{"formula": "Sr2PdPtSb2", "sg": "Pc", "xc": "SOGGA", "density of states within about 0.4 eV of the Fermi level [states/eV per atom]": 0.423}
{"formula": "LaLuIr4B4N2", "sg": "Cmmm", "xc": "r²SCAN-L", "density of states within about 0.4 eV of the Fermi level [states/eV per atom]": 0.182}
{"formula": "Pt4AgTi5", "sg": "Pmmm", "xc": "optB88-vdW", "density of states within about 0.4 eV of the Fermi level [states/eV per atom]": 1.048}
{"formula": "Mo2Si", "sg": "I4/mcm", "xc": "r²SCAN+D3(BJ)+SOC", "density of states within about 0.4 eV of the Fermi level [states/eV per atom]": 0.681}